Calculated properties

[r2SCAN+rVV10] FrLaTe₄ (P4/nbm): formation energy = -1.19 eV atom⁻¹
[DFT (r2SCAN)] Tl₂PdF₈ (C2/m): effective mass of electrons at an angle of 17° to the crystallographic a axis = 0.47 mₑ, electron effective mass me* along the b direction = 0.50 mₑ, electron m* at 17° relative to the a–b plane normal = 0.59 mₑ
[DFT (r2SCAN)] YScAl₆ (P-6m2): Vzz at the Y nucleus = 3.05 ×10²¹ V/m², EFG asymmetry (Y) = 0.00, Vzz at the Sc nucleus = 0.97 ×10²¹ V/m², EFG asymmetry (Sc) = 0.00, unsigned quadrupole coupling constant (QCC) of Sc = 5.16 MHz, highest pure quadrupole resonance frequency of scandium = 1.11 MHz
[DFT (r2SCAN)] Cu5Al (Amm2): hyperbolic spectral bandwidth Δ(ħω) = 0.00 eV, interband ε2 averaged over 800–2500 nm = 50
[DFT (r2SCAN)] Mg2Zn3Ga8 (C2/m): volume-normalised absorption cross-section of a small spherical particle in water over 400–700 nm = 7.0 μm²/μm³, volume-normalised absorption cross-section of a small spherical particle in water over 700–1350 nm = 2.4 μm²/μm³
[DFT (r2SCAN)] Ca₂LaGa₆ (P6/mmm): calculated band gap Eg = 0.00 eV
[r2SCAN+rVV10] RaAsH (R3m): Vzz at the H nucleus = 1.32 ×10²¹ V/m², EFG asymmetry (H) = 0.00, unsigned quadrupole coupling constant (QCC) of H = 0.091 MHz, highest pure quadrupole resonance frequency of hydrogen = 0.068 MHz
[DFT (r2SCAN)] TaZn₂Al (P4/mmm): average volume of tantalum atoms by Bader partitioning = 18.2 Å^3, average volume of zinc atoms by Bader partitioning = 15.0 Å^3, average volume of aluminum atoms by Bader partitioning = 11.3 Å^3
[r2SCAN+U] NiRhAsO₆ (P-31c): average volume per atom = 10.1 A^3/atom
[DFT (r2SCAN)] V₈Ga₄CN₃ (P-3m1): shear modulus of elasticity = 110 GPa, Young's modulus E = 266 GPa, Poisson's ratio = 0.21, density = 6.61 g cm⁻³, K = 152 GPa, universal anisotropy factor AU = 0.61
[r2SCAN+rVV10] Zn₂Sn₂SbP₃ (C2): electron DOS mass mde = 0.090 mₑ, electron effective density of states (Nc) at room temperature = 6.7e+17 cm⁻³, spacing of the two lowest CBs = 0.61 eV, mh* = 0.30 mₑ, density of states effective mass of holes = 0.51 mₑ, NV (300 K) = 9.1e+18 cm⁻³
[hybrid DFT (HSE06)] CaSn₂O₂(PO₄)₂ (Fddd): calculated band gap Eg = 4.44 eV
[r2SCAN+rVV10] SrLaAgS₃ (Pnma): per-atom electron population of the occupied Ag(4d) states = 9.8, silver 4d band centre (filled states only, valence band top at zero) = -3.67 eV, per-atom electron population of the occupied La(5d) states = 1.9, per-atom electron population of the occupied La(4f) states = 0.2, lanthanum 4f band centre (filled states only, valence band top at zero) = -1.23 eV, per-atom electron population of the occupied S(3p) states = 5.0
[r2SCAN shifted to the HSE06 gap] LiNbTe3O12 (P2): energy at which direct absorption first reaches 1 per micrometre = 4.21 eV, calculated onset energy in excess of the band gap Eg = 0.56 eV, energy at which direct absorption first reaches 10 per micrometre = 4.91 eV, linear absorption coefficient (direct transitions, 589 nm) = 0.00 per μm, ideal solar cell efficiency for a 0.5 μm thick absorber with direct absorption only = 0.0 %
[r2SCAN+rVV10] C₄H₄CuN₃O₃ (Pnma): a-axis hole mass mh,a = 3.3 mₑ, hole effective mass along b = 16 mₑ, effective hole mass along the crystallographic c axis = 19 mₑ
[DFT (r2SCAN)] Sr2ZnIn3 (Pmm2): per-atom electron population of the occupied Zn(3d) states = 10, centroid of the occupied Zn 3d PDOS (EF = 0) = -7.45 eV, per-atom electron population of the occupied In(5s) states = 1.3, centroid of the occupied In 5s PDOS (EF = 0) = -5.74 eV, per-atom electron population of the occupied In(5p) states = 2.8, centroid of the occupied In 5p PDOS (EF = 0) = -2.03 eV